Formula; Space group; System; Theory; Remark; Result
HgZn5Se6; R3; neutral Hg-on-Se antisite (site 3 of 4), 24-atom cell; GGA-PBEsol; doubtful; "net spin magnetization integrated over the cell 0.445 μB; max. atomic spin moment ms 0.052 μB"
In4Al3As6Sb; Cm; neutral As vacancy (site 2 of 6), 42-atom cell; HSE06; doubtful; "net spin magnetization integrated over the cell 0.500 μB; max. atomic spin moment ms 0.077 μB"
K2BaCr2O8; R-3m, rhombohedral; vanadium atom occupying a Cr lattice site, 1 in every 4 substituted; TM; -; "net spin magnetization integrated over the cell 1 μB; max. atomic spin moment ms 0.276 μB"
rock-salt BaO; Fm-3m; As substituting for O, 1 in 16; GGA-PBEsol; -; "net spin magnetization integrated over the cell 1 μB; max. atomic spin moment ms 0.497 μB"
scheelite SrWO4; I41/a, tetragonal; Lu atom occupying a Sr lattice site, dopant: Lu, 25%; PBEsol+SOC; -; "net spin magnetization integrated over the cell 0.954 μB; maximum absolute m_orb over all atomic sites 0.010 μB"
Ca3MoO6; R-3; P substituting for O (site 1 of 2), 1 in 24; r²SCAN; -; "net spin magnetization integrated over the cell 1 μB; max. atomic spin moment ms 0.501 μB"
Li2TiO3; C2/c, monoclinic; neutral missing O atom (site 1 of 2), 36-atom simulation cell; AM05; doubtful: the moment doesn't fit the electron count, so bands are partly filled on this k-mesh; "net spin magnetization integrated over the cell 1.571 μB; max. atomic spin moment ms 0.383 μB"
MgCd4Zn3S8; Pm, monoclinic; neutral missing Cd atom (site 4 of 4), 32-atom simulation cell; GGA-PBEsol; doubtful: the moment doesn't fit the electron count, so bands are partly filled on this k-mesh; "net spin magnetization integrated over the cell 0.894 μB; max. atomic spin moment ms 0.180 μB"
monoclinic InVO4; C2/m, monoclinic; Hf atom occupying an In lattice site (site 2 of 2), 1 in every 4 substituted; r²SCAN; -; "net spin magnetization integrated over the cell 1 μB; max. atomic spin moment ms 0.374 μB"
CuBC4N4; P-43m, cubic; Zn atom occupying a C lattice site, 1 in every 16 substituted; r²SCAN; -; "net spin magnetization integrated over the cell 2 μB; max. atomic spin moment ms 1.093 μB"
CsNaPH; P3m1; Ge substituting for P, 25% Ge; PBEsol+D3; -; "net spin magnetization integrated over the cell 1 μB; max. atomic spin moment ms 0.143 μB"
CuAlTe2; I-42d, tetragonal; Nb atom occupying a Cu lattice site, 1 in every 8 substituted; DD-RSH-CAM; -; "net spin magnetization integrated over the cell 2 μB; max. atomic spin moment ms 1.264 μB"
SrPdBi2O6; R3, rhombohedral; Lu atom occupying a Sr lattice site, 1 in every 4 substituted; AM05; doubtful; "net spin magnetization integrated over the cell 0.458 μB; max. atomic spin moment ms 0.077 μB"
MnPd2In; Fm-3m, cubic; Fe atom occupying a Mn lattice site, 1 in every 8 substituted; r²SCAN; -; "net spin magnetization integrated over the cell 34.31 μB; max. atomic spin moment ms 4.299 μB"
orthorhombic KNbO3; -; Ge atom occupying a Nb lattice site, 1 in every 8 substituted; r²SCAN; doubtful: the moment doesn't fit the electron count, so bands are partly filled on this k-mesh; "net spin magnetization integrated over the cell 0.732 μB; max. atomic spin moment ms 0.093 μB"
Ta3N5; Cmcm; Re substituting for Ta (site 2 of 2), 1 in 18; r²SCAN; -; "net spin magnetization integrated over the cell 2 μB; max. atomic spin moment ms 0.878 μB"
RbScGeCl6; P312, trigonal; neutral missing Cl atom, 27-atom simulation cell; rSCAN; -; "net spin magnetization integrated over the cell 1 μB; max. atomic spin moment ms 0.294 μB"
BaPdI4O12; P1, triclinic; F atom occupying an O lattice site (site 4 of 12), dopant: F, 8.33%; TASK; -; "net spin magnetization integrated over the cell 0.999 μB; max. atomic spin moment ms 0.435 μB"
Sc3MnAl3Si2; P31m, trigonal; Sb atom occupying a Si lattice site, 1 in every 6 substituted; GGA-PBEsol; "not the ground state; doubtful"; net spin magnetization integrated over the cell 3.393 μB
Cs2RbFeF6; Fm-3m, cubic; neutral Rb self-interstitial, 30-atom simulation cell; r²SCAN; -; "net spin magnetization integrated over the cell 14 μB; max. atomic spin moment ms 4.109 μB"
α-Ga2O3; R-3c; Au substituting for Ga, 6.25% Au; GGA-PBEsol; -; "net spin magnetization integrated over the cell 2 μB; max. atomic spin moment ms 0.850 μB"
Ba2Cu2Cd2S5; C2/m; Ni substituting for Cu, 1 in 6; Hartree-Fock; -; "net spin magnetization integrated over the cell 1 μB; max. atomic spin moment ms 0.979 μB"
kesterite BeCu2SnSe4; -; Ni atom occupying a Cu lattice site (site 1 of 2), 1 in every 8 substituted; TASK; -; "net spin magnetization integrated over the cell 1 μB; max. atomic spin moment ms 0.905 μB"
cubic BN; -; Cu atom occupying a B lattice site, 1 in every 27 substituted; r²SCAN; -; "net spin magnetization integrated over the cell 2 μB; max. atomic spin moment ms 0.632 μB"